First-principles data

r2SCAN meta-GGA run on ScAu2In (space group P4/mmm) finished: σ_abs/V for a small spherical nanoparticle in water at λ = 400–700 nm = 19 μm²/μm³, σ_abs/V for a small spherical nanoparticle in water at λ = 700–1350 nm = 3.6 μm²/μm³
r2SCAN meta-GGA run on La6CoRuIn2 (space group Fm-3m) finished: σ_abs/V for a small spherical nanoparticle in water at λ = 400–700 nm = 19 μm²/μm³, σ_abs/V for a small spherical nanoparticle in water at λ = 700–1350 nm = 5.9 μm²/μm³
r2SCAN meta-GGA run on YHfRh2 (space group P4/mmm) finished: σ_abs/V for a small spherical nanoparticle in water at λ = 400–700 nm = 20 μm²/μm³, σ_abs/V for a small spherical nanoparticle in water at λ = 700–1350 nm = 7.1 μm²/μm³
r2SCAN meta-GGA run on MnCoPtGa (space group F-43m) finished: σ_abs/V for a small spherical nanoparticle in water at λ = 400–700 nm = 12 μm²/μm³, σ_abs/V for a small spherical nanoparticle in water at λ = 700–1350 nm = 11 μm²/μm³
r2SCAN meta-GGA run on Fe3Ni4 (space group Immm) finished: σ_abs/V for a small spherical nanoparticle in water at λ = 400–700 nm = 13 μm²/μm³, σ_abs/V for a small spherical nanoparticle in water at λ = 700–1350 nm = 5.2 μm²/μm³
r2SCAN meta-GGA run on Hf2TiInC (space group P4/mmm) finished: σ_abs/V for a small spherical nanoparticle in water at λ = 400–700 nm = 8.1 μm²/μm³, σ_abs/V for a small spherical nanoparticle in water at λ = 700–1350 nm = 5.6 μm²/μm³
r2SCAN meta-GGA run on B2 LuMg (space group Pm-3m) finished: σ_abs/V for a small spherical nanoparticle in water at λ = 400–700 nm = 21 μm²/μm³, σ_abs/V for a small spherical nanoparticle in water at λ = 700–1350 nm = 6.3 μm²/μm³
r2SCAN meta-GGA run on BaNi12B6 (space group R-3m) finished: σ_abs/V for a small spherical nanoparticle in water at λ = 400–700 nm = 19 μm²/μm³, σ_abs/V for a small spherical nanoparticle in water at λ = 700–1350 nm = 5.3 μm²/μm³